- SiH$_{3}$SiH adsorbed on CsCl-type RuSi(110) with Ru/Si termination: optB88-vdW//rev-vdW-DF2 (remark: the same calculation in rev-vdW-DF2 missed its lab check; a bond is so stretched that an adsorbate may be little more than its pieces) formation energy (against SiH4(g) and H2(g)) -1.64 eV
- N on O's site in amorphous In-Ga-Zn oxide (In:Ga:Zn = 1:1:2), at an O site originally bonded to Zn at 1.97 Å, Zn at 2.07 Å, In at 2.13 Å, In at 2.29 Å, Fermi level at the conduction band minimum, against ½N2 and ½O2: HSE06 (relaxed in HSE06) (remark: a learned potential made the glass; not checked against measurements, and a related check on crystals missed; one site in one model) formation energy (charge +1) 6.00 eV, formation energy (charge 0) 4.87 eV, formation energy (charge -1) 3.83 eV
- diamond (carbon), substitutional O dopant (O$_{C}$), charge state +1, 1 unpaired electron, free-carrier scattering neglected, defect concentration 1 × 10²⁰ cm⁻³: HSE06 (partly with r2SCAN force constants) + T-matrix and Boltzmann transport (remark: the same calculation in r2SCAN missed its lab check on dopants that give free carriers; leaves out scattering by the defect's spin or reorientation; from a small supercell, whose images affect the defect strongly) mean phonon-defect scattering rate from the mass change alone (4 THz) 0.0045 ns⁻¹, mean phonon-defect scattering rate from the mass change alone (6 THz) 0.024 ns⁻¹, mean phonon-defect scattering rate from the mass change alone (8 THz) 0.085 ns⁻¹, mean phonon-defect scattering rate from the mass change alone (12 THz) 0.60 ns⁻¹, mean phonon-defect scattering rate from the mass change alone (16 THz) 3.7 ns⁻¹, mean phonon-defect scattering rate from the mass change alone (24 THz) 10 ns⁻¹
- SiGe (F-43m) with Tl on 3.12% of the Ge sites (7.3×10²⁰ cm⁻³), ordered alloy, periodic array of neutral dopants, at the undoped r2SCAN lattice, no spin-orbit coupling: HSE06 on r2SCAN geometries (remark: not checked against measurements) Fermi level below the valence band edge (undoped host with as many holes in jellium) 0.295 eV
- the reaction Al(C2H5)2* + RhCl(CO)2* → Al(C2H5)2Cl* + Rh(CO)2* on Al/Rh-terminated RhAl(110): RPBE//rev-vdW-DF2 activation barrier from the separately adsorbed reactants 0.02 eV
- pristine Cu(111), 1,3-dimethylimidazol-2-ylidene adsorbed, 0.88 nm² of surface per supercell: transition-state theory on r2SCAN+rVV10 Arrhenius activation energy of molecular desorption (250 °C) 1.67 eV, log10 of the prefactor of molecular desorption in s⁻¹ (250 °C) 17.2, log10 of the rate constant of molecular desorption in s⁻¹ (150 °C) -2.7, log10 of the rate constant of molecular desorption in s⁻¹ (250 °C) 1.2, log10 of the rate constant of molecular desorption in s⁻¹ (350 °C) 3.7, log10 of the rate constant of molecular desorption in s⁻¹ (450 °C) 5.5
- Ti$_{2}$CN [I4$_{1}$/amd], vacancy-assisted Mo migration, ordered alloy, substitutional on the Ti site, paired with a Ti vacancy: PBEsol on r2SCAN geometries (remark: not checked against measurements) solute-vacancy binding energy (positive if they attract) 0.37 eV
- a regular O atom near the interface of amorphous Al2O3 on β-Ga2O3(-201), 5.0 Å into the amorphous Al2O3 from interface 1, total charge +1, reaction: O-H → H on another O, sought towards the channel's middle: r2SCAN + transition-state theory with a kT/h prefactor (remark: one path at one site in one model; not checked against measurements) log10 of the zero-point-corrected forward rate per second (at 125 °C) 1.7, log10 of the zero-point-corrected forward rate per second (at 400 °C) 6.5